First-principles data

We ran r2SCAN+rVV10 on Y3Se4 (C2/m) and found that its contrast of the reflectance between polarisations at 633 nm is 5 points, its mean ε2 of the transitions between bands from 800 to 2500 nm is 4.5, its mean absorption of a small sphere in water from 700 to 1350 nm is 20.4 μm² per μm³ and its mean absorption of a small sphere in water from 400 to 700 nm is 3.7 μm² per μm³.